MS2 predicts that MgTiGa₂ intermetallic (P4/mmm) has a mean atomic volume of 16 Å³/atom.